Computed values

With r2SCAN+rVV10, we obtain for polar o-ZrO2 co-doped on the cation sublattice with Lu (3.12%) and Ta (3.12%) (zero external stress, single Zr30LuTaO64 SQS cell, concerted ferroelectric switching by O migration across the cation layers via Pbcm) (remark: this method missed its lab check; real films switch at far lower fields) a forward-switching intrinsic E_c, from the steepest gradient of the energy–polarization path of 13.9 MV/cm and an intrinsic coercive field from the maximum slope of the switching path, backward of 14.0 MV/cm. With PBEsol, we obtain for polar orthorhombic ZrO2 with Ge substituting for 6.25% of the cations (biaxially strained (-2%) (111) film, single Zr30Ge2O64 SQS, coherent polarization reversal, O-crossing path through Pbcm (cation planes traversed)) (remark: the same calculation in r2SCAN+rVV10 missed its lab check; real films switch at far lower fields) a forward-switching intrinsic E_c, from the steepest gradient of the energy–polarization path of 14.6 MV/cm and an intrinsic coercive field from the maximum slope of the switching path, backward of 15.2 MV/cm. Calculations on wurtzite Ga0.75Sc0.25N doped with 16.7% Y on the cation sites (fully relaxed, one Ga28Sc12Y8N48 SQS, uniform switching through the layered hexagonal (P6_3/mmc) structure) with PBEsol (remark: the same calculation in r2SCAN+rVV10 missed its lab check; real films switch at far lower fields) yield a forward-switching intrinsic E_c, from the steepest gradient of the energy–polarization path of 13.8 MV/cm and an intrinsic coercive field from the maximum slope of the switching path, backward of 14.8 MV/cm. With r2SCAN+rVV10, we obtain for polar orthorhombic HfO2 (space group Pca2_1) with 12.5% of the cations replaced by Nb and 6.25% of the anions replaced by N (stress-free, one SQS (Hf28Nb4O60N4), homogeneous switching, polar layers become spacers and spacers become polar) (remark: this method missed its lab check; real films switch at far lower fields) a forward-switching intrinsic E_c, from the steepest gradient of the energy–polarization path of 15.4 MV/cm and an intrinsic coercive field from the maximum slope of the switching path, backward of 11.1 MV/cm. Calculations on polar orthorhombic Hf0.5Zr0.5O2 (space group 29) with cation-site Sc at 6.25% and compensating O vacancies on 1.56% of the O sublattice (biaxially strained (+1%) (001) film, single Hf15Zr15Sc2O63 SQS, coherent polarization reversal, O-crossing path through Pbcm (cation planes traversed)) with r2SCAN+rVV10 (remark: this method missed its lab check; real films switch at far lower fields) yield a forward-switching intrinsic E_c, from the steepest gradient of the energy–polarization path of 16.8 MV/cm and an intrinsic coercive field from the maximum slope of the switching path, backward of 16.3 MV/cm. Calculations on polar orthorhombic ZrO2 (space group 29) with cation-site Mg at 3.12% and compensating O vacancies on 1.56% of the O sublattice (-2% biaxially strained (001) film, disorder represented by a single Zr31MgO63 SQS, concerted polarization flip along the tetragonal pathway) with PBEsol (remark: the same calculation in r2SCAN+rVV10 missed its lab check; real films switch at far lower fields) yield a forward-switching intrinsic E_c, from the steepest gradient of the energy–polarization path of 8.3 MV/cm and an intrinsic coercive field from the maximum slope of the switching path, backward of 7.0 MV/cm. With r2SCAN, we obtain for AlN (wurtzite), Zn content 8.33% and Si content 8.33% of cation sites ((0001)-oriented film at +3% epitaxial strain, biaxial, one Al40Zn4Si4N48 special quasirandom structure, uniform switching through the hexagonal layered (h-BN-type) phase) (remark: the same calculation in r2SCAN+rVV10 missed its lab check; real films switch at far lower fields) a forward-switching intrinsic E_c, from the steepest gradient of the energy–polarization path of 27.1 MV/cm and an intrinsic coercive field from the maximum slope of the switching path, backward of 27.7 MV/cm. With PBEsol, we obtain for wurtzite GaN doped with 8.33% Lu on the cation sites ((0001)-oriented film at +2% epitaxial strain, biaxial, one Ga44Lu4N48 special quasirandom structure, uniform switching through the hexagonal layered (h-BN-type) phase) (remark: the same calculation in r2SCAN+rVV10 missed its lab check; real films switch at far lower fields) a forward-switching intrinsic E_c, from the steepest gradient of the energy–polarization path of 32.0 MV/cm and an intrinsic coercive field from the maximum slope of the switching path, backward of 32.2 MV/cm. With r2SCAN, we obtain for wurtzite AlN doped with 4.17% Er on the cation sites (fully relaxed, one Al46Er2N48 SQS, uniform switching through the layered hexagonal (P6_3/mmc) structure) (remark: the same calculation in r2SCAN+rVV10 missed its lab check; real films switch at far lower fields) a forward-switching intrinsic E_c, from the steepest gradient of the energy–polarization path of 31.1 MV/cm and an intrinsic coercive field from the maximum slope of the switching path, backward of 31.1 MV/cm. Calculations on Y-doped wurtzite AlN (8.33% of cations replaced), dopants in full columns along [0001] (Al44Y4N48 cell at zero stress, uniform ferroelectric switching through the h-BN-like structure) with LDA (remark: the same calculation in r2SCAN+rVV10 missed its lab check; real films switch at far lower fields) yield a forward-switching intrinsic E_c, from the steepest gradient of the energy–polarization path of 29.8 MV/cm and an intrinsic coercive field from the maximum slope of the switching path, backward of 29.7 MV/cm. Calculations on polar orthorhombic (Pca21) ZrO2 with Sc on 18.8% of the cation sites and compensating vacancies on 4.69% of the O sites (stress-free, one quasi-random Zr26Sc6O61 cell, uniform polarization reversal through the tetragonal structure) with r2SCAN+rVV10 (remark: this method missed its lab check; a more distorted form of the stress-free polar phase is lower; real films switch at far lower fields) yield a forward-switching intrinsic E_c, from the steepest gradient of the energy–polarization path of 4.7 MV/cm and an intrinsic coercive field from the maximum slope of the switching path, backward of 3.1 MV/cm. Calculations on Pca2₁ HfO2 with Ce on 12.5% of cation sites, the dopants filling neighbouring cation planes one after another along b (Hf28Ce4O64 cell at zero stress, coherent polarization reversal via the tetragonal structure) with LDA (remark: the same calculation in r2SCAN+rVV10 missed its lab check; real films switch at far lower fields) yield a forward-switching intrinsic E_c, from the steepest gradient of the energy–polarization path of 13.2 MV/cm and an intrinsic coercive field from the maximum slope of the switching path, backward of 13.2 MV/cm. With LDA, we obtain for polar o-HfO2 (Pca2_1) with a cation sublattice that is 6.25% Mo and 3.12% vacant, the vacancies compensating the Mo (no applied stress, one quasirandom Hf29Mo2O64 supercell, single-domain homogeneous reversal by way of the T phase (P4_2/nmc)) (remark: the same calculation in r2SCAN+rVV10 missed its lab check; the tetragonal structure is distorted; real films switch at far lower fields) a forward-switching intrinsic E_c, from the steepest gradient of the energy–polarization path of 21.7 MV/cm and an intrinsic coercive field from the maximum slope of the switching path, backward of 13.6 MV/cm. Calculations on wurtzite AlN doped with 41.7% Sc on the cation sites ((0001)-oriented film at -3% epitaxial strain, biaxial, one Al28Sc20N48 special quasirandom structure, uniform switching through the hexagonal layered (h-BN-type) phase) with r2SCAN (remark: the same calculation in r2SCAN+rVV10 missed its lab check; real films switch at far lower fields) yield a forward-switching intrinsic E_c, from the steepest gradient of the energy–polarization path of 32.6 MV/cm and an intrinsic coercive field from the maximum slope of the switching path, backward of 32.7 MV/cm. Calculations on wurtzite AlN doped with 33.3% Lu on the cation sites ((0001)-oriented film at +2% epitaxial strain, biaxial, one Al32Lu16N48 special quasirandom structure, uniform switching through the hexagonal layered (h-BN-type) phase) with r2SCAN (remark: the same calculation in r2SCAN+rVV10 missed its lab check; real films switch at far lower fields) yield a forward-switching intrinsic E_c, from the steepest gradient of the energy–polarization path of 20.8 MV/cm and an intrinsic coercive field from the maximum slope of the switching path, backward of 20.8 MV/cm. Calculations on polar orthorhombic (Pca21) ZrO2 with Nb on 12.5% of the cation sites and compensating vacancies on 3.12% of the cation sites (stress-free, one quasi-random Zr27Nb4O64 cell, uniform polarization reversal through the tetragonal structure) with PBEsol (remark: the same calculation in r2SCAN+rVV10 missed its lab check; the tetragonal structure is distorted; real films switch at far lower fields) yield a forward-switching intrinsic E_c, from the steepest gradient of the energy–polarization path of 9.2 MV/cm and an intrinsic coercive field from the maximum slope of the switching path, backward of 10.3 MV/cm.